Simulation summary

Ni2RuSi6 (P-3m1, trigonal); AM05; density of states within about 0.2 eV of the Fermi level: 0.252 states/eV per atom
ReWTe4 (P-6m2, hexagonal); rev-vdW-DF2; density of states within about 0.2 eV of the Fermi level: 0.616 states/eV per atom
CuRh2 (I4/mcm, tetragonal), (100) plane strained biaxially by +0.5%; DFT (LDA); density of states within about 0.2 eV of the Fermi level: 1.769 states/eV per atom; spin polarisation near the Fermi level: 3.94 %; largest spin moment on one atom: 0.616 μB
ordered Ta2Se0.5Te0.5, sheet, uniaxial ΔL/L_0 = +2.25% along the in-plane direction orthogonal to a shortest lattice vector; DFT (PBEsol); density of states within about 0.2 eV of the Fermi level: 0.743 states/eV per atom